Li6PAs (P-6m2) was studied in GW (G₀W₀@PBE), where its calculated band gap E_g equals 1.4 eV.